Computed values

Al₂Y₄S (No. 12) was studied in r2SCAN, where its D(EF) equals 0.63 per eV per atom.